DFT results

CuNa<sub>2</sub>PS<sub>4</sub> (space group I-4, no. 82), on the lattice of Ag2CuPS4 by hybrid DFT (HSE06) => calculated band gap 3.69 eV
SiGe<sub>3</sub> (space group R3m, no. 160), +1.5% biaxial strain in the (0001) plane by DFT (PBEsol) (remark: doubtful: the gap is so narrow that the bands may be crossed or inverted) => calculated band gap 0.07 eV
SnCdSiO<sub>5</sub> (space group C2/c, no. 15), at 16 GPa by MGGAC => calculated band gap 4.12 eV
Cd4ZnSeTe4 (space group R3m) by hybrid DFT (HSE06) => calculated band gap 1.27 eV
Zn2GaAl (space group C2/m), at 8 GPa by HISS => calculated band gap 0.00 eV
Ca5Bi2O2 (space group P4/mmm) by hybrid DFT (HSE06) => calculated band gap 1.32 eV
Al<sub>3</sub>Ni<sub>2</sub>Ti (space group P-3m1, no. 164), on the lattice of CoNi2Al3 by WC => calculated band gap 0.00 eV
HfScMg (space group P3m1, no. 156) by hybrid DFT (HSE06) => calculated band gap 0.00 eV
Pb<sub>2</sub>AcKSe<sub>4</sub> (space group I4/mmm, no. 139) by HISS+SOC => calculated band gap 0.80 eV
AlGaTeSSe (space group P1, no. 1) by SCAN+rVV10 => calculated band gap 1.10 eV
Ge<sub>2</sub>STe (space group R3m, no. 160), at 6 GPa by hybrid DFT (HSE06) => calculated band gap 0.39 eV
BiNa<sub>2</sub>IO<sub>6</sub> (space group Fm-3m, no. 225) by r²SCAN+D4 => calculated band gap 1.86 eV
LiH<sub>2</sub>PO<sub>3</sub>S (space group Cm, no. 8) by r²SCAN50 => calculated band gap 8.68 eV
KCsH<sub>2</sub>S<sub>2</sub> (space group Pm, no. 6), -1% biaxial strain in the (100) plane by HISS => calculated band gap 4.63 eV
CaBaBO<sub>3</sub>F (space group P-6, no. 174) by hybrid DFT (HSE06) => calculated band gap 4.97 eV
Rh<sub>6</sub>La<sub>2</sub>BC (space group Fm-3m, no. 225) by hybrid DFT (HSE06) => calculated band gap 0.00 eV
Y<sub>2</sub>S<sub>3</sub> (space group C2/c, no. 15) by hybrid DFT (HSE06) => calculated band gap 2.73 eV; vs expt.: Y2S3 (monoclinic, P21/m): band gap 2.58 eV
SrAl2C2 (space group P-3m1), +1% biaxial strain in the (0001) plane by DFT (PBEsol) => calculated band gap 0.40 eV
AlYLi<sub>2</sub>SeS<sub>3</sub> (space group Pm, no. 6), on the lattice of Li2YScSeS3 by rSCAN => calculated band gap 1.78 eV
AlGa<sub>2</sub>InP<sub>4</sub> (space group P-4m2, no. 115) by M06-HF => calculated band gap 5.95 eV
Ga<sub>2</sub>In<sub>2</sub>TeSe<sub>2</sub>S (space group Cm, no. 8) by rVV10 => calculated band gap 0.25 eV
CsSnF2Br (space group Cm) by DD-PBE0 => calculated band gap 5.09 eV
Ga<sub>2</sub>AgLiS<sub>4</sub> (space group I-42m, no. 121) by hybrid DFT (HSE06) => calculated band gap 2.63 eV
GaAl<sub>3</sub>N<sub>2</sub>AsSb (space group Pmm2, no. 25) by hybrid DFT (HSE06) => calculated band gap 0.00 eV
Al<sub>2</sub>Pt<sub>2</sub>LuMg (space group P-3m1, no. 164) by mBEEF => calculated band gap 0.00 eV
LaRbO<sub>2</sub> (space group R-3m, no. 166) by WC => calculated band gap 3.39 eV
P<sub>2</sub>SSe<sub>2</sub> (space group C2/m, no. 12) by HSE06+D3(BJ) => calculated band gap 0.65 eV
Al<sub>2</sub>PAs (space group C2/m, no. 12) by hybrid DFT (HSE06) => calculated band gap 1.02 eV
Sn<sub>2</sub>Ge<sub>9</sub>Si (space group P3m1, no. 156) by optB86b-vdW => calculated band gap 0.00 eV
SnLaZn (space group P4/nmm, no. 129) by DFT (PBEsol) => calculated band gap 0.00 eV
In<sub>2</sub>AlY<sub>3</sub>O<sub>9</sub> (space group Cc, no. 9) by DFT (PBEsol) => calculated band gap 2.56 eV
RhMoZr2 (space group #123) by SCAN => calculated band gap 0.00 eV